Sc3S4 [Cmmm, no. 65], Lu_Sc (site 2 of 2), site fraction 1/12
functional: r2SCAN meta-GGA
lattice parameter a: 7.441 angstrom
unit-cell parameter b: 10.30 angstrom
lattice parameter c: 3.697 angstrom
average nearest-neighbor distance at the 6-coordinate dopant site: 2.644 angstrom
lattice volume change on a per-atom basis: 1.157 %

SrCaSi4 [I-4m2, no. 119]
functional: DFT (PBEsol)
average volume per atom: 21.0 Å³/atom

scandium digermanide (ScGe2) [C2/c, no. 15], V_Ge[0] (site 1 of 3), periodic cell with 48 atoms
functional: DFT (PBEsol)
DOS near EF (about ±0.4 eV): 0.435 states/eV per atom

LaRhPdGa2 [P4/nmm, no. 129], (1 0 0) surface plane, slab thickness = 8.7 Å
functional: r²SCAN+SOC
E_vac − EF: 3.82 eV

Hf2Ir [I4/mmm, no. 139], (1 0 0) surface plane, slab thickness = 4.9 Å
functional: DFT-LDA
remark: doubtful: it includes the strain energy of another functional's geometry
surface energy σ: 3.13 J/m²

Ag6InAl [R-3], (11-20) surface, 11.5 Å film
functional: SOGGA
E_vac − EF: 4.15 eV

Cd2Sn2AsP3 [Fmm2, no. 42]
functional: HSE06 hybrid DFT
theoretical energy gap: 0.44 eV

ScTiPd3Au4 [Cm, no. 8]
functional: DFT-LDA
average volume per atom: 15.6 Å³/atom